Calculated properties

According to r2SCAN ΔSCF on r2SCAN+rVV10 geometries, a Ti atom (bonded to 4 O, and to O of the surface) of intact adsorbed Ti(OMe)4 on monoclinic HfO2(-111) hydroxylated to 2.3 bridged and 2.3 terminal OH groups/nm² (0.76 nm⁻² coverage) (remark: not checked against measurements; a bond of the surface opens; less sure for a transition metal in a compound) has an initial-state part of the Ti 2p3/2 shift (relative to Ti bonded to 4 O in gaseous Ti(OMe)4) of 2.08 eV.